Computed values

Compound  Symmetry  System  Theory  DOS within ~0.4 eV of EF [states/eV per atom]
tetragonal Si5C  I-4m2  B_C center, on 1 of 5 sublattice sites  GFN1-xTB (tight binding)  0.184